Crystal; Space group; Functional; Remark; Calculated VBM–CBM gap [eV]; measured
KLiSn; I4/mmm, no. 139; r2SCAN meta-GGA; -; 0.00; -
Mg₂Ti₃O₈; P6₃mc, no. 186; DD-r2SCANH; -; 5.15; -
Mg₃Ga₂S₆; R3̄m, no. 166; HSE06 hybrid DFT; -; 2.37; -
Ge3Te4; C2/m; HSEsol; -; 0.00; -
tetradymite-type Bi₂Te₂Se; R3̄m, no. 166; HSE06 hybrid DFT; -; 0.72; band gap = 0.29 eV (maximum of Bi2Te3-Bi2Se3 alloy series, near this composition)
TiW₂O₈; C2/m, no. 12; an optimally tuned hybrid with spin-orbit coupling; -; 4.29; -
Ta3ZnN; Cmcm; r2SCAN meta-GGA; -; 0.00; -
Ta₆Mo₅Ir; Immm, no. 71; r2SCAN meta-GGA; -; 0.00; -
Ge₅Te₆; R3̄m, no. 166; HSEsol; -; 0.00; -
SnSiO₄; I4̄, no. 82; DD-r2SCANH with spin-orbit coupling; -; 7.74; -
InAlN₂; Pmc2₁, no. 26; HSE06 hybrid DFT; -; 2.54; Al0.5In0.5N (alloy, wurtzite, P63mc): optical gap = 2.56 eV (film, sputtered on sapphire, degenerate n-type 10^20-10^21 cm-3, Burstein-Moss shifted)
Rb₃TbI₆; C2, no. 5; HSE06 hybrid DFT; 4f levels left out; 4.60; -